We ran r²SCAN on CuTa2 [#69] (constrained to the Ta2Au lattice) and found that its density of states N(E) averaged over approximately EF ± 0.2 eV is 0.731 states/eV per atom and its average Fermi velocity is 4.729 10⁵ m/s.
We ran MACE-MPA-0 (machine-learned potential) on V5Al4 [I4/mmm] and found that its G_VRH is 53.21 GPa, its Hill-averaged Young's modulus is 138.6 GPa, its C11 is 193.4 GPa, its C12 is 80.48 GPa, its C13 is 102.8 GPa and its C33 is 119.7 GPa.